Computed values

Calculations on a slab model of the orthorhombic Pca21 HfO2 (101) surface (free-standing, 12 cation layers) (polarized along c, with OH⁻ and H⁺ bound to the positive and negative surfaces respectively, each at a coverage of 1 per 36 Å²) with r2SCAN+rVV10 (remark: not checked against measurements) yield an effective coordination number in cation layer 7, counted from the positively polarized surface of 6.8, an effective coordination number in cation layer 8, counted from the positively polarized surface of 6.8, an effective coordination number in cation layer 9, counted from the positively polarized surface of 6.8, an effective coordination number in cation layer 10, counted from the positively polarized surface of 6.8, an effective coordination number in cation layer 11, counted from the positively polarized surface of 6.5 and an effective coordination number in cation layer 12, counted from the positively polarized surface of 5.1.

With r2SCAN+rVV10, we obtain for a slab model of the orthorhombic Pca21 ZrO2 (011) surface (free-standing, 8 cation layers) (polar axis c, in-plane lattice relaxed, with areas as cut, with 1 × (OH⁻ added on the positive face and H⁺ added on the negative face) per 38 Å² cell) (remark: not checked against measurements) an effective coordination number in cation layer 7, counted from the positively polarized surface of 6.8 and an effective coordination number in cation layer 8, counted from the positively polarized surface of 5.3.

Calculations on a free-standing (011) film of 8 cation layers cut from monoclinic (P21/c) Hf0.5Zr0.5O2 (Hf and Zr in alternate planes, with 3 H2O taken up on each face per 38 Å² cell) with r2SCAN+rVV10 (remark: not checked against measurements; sensitive to the arrangement of H) yield an effective coordination number (ECN) in cation layer 7, counting from the face with higher E_vac of 6.4 and an effective coordination number (ECN) in cation layer 8, counting from the face with higher E_vac of 6.6.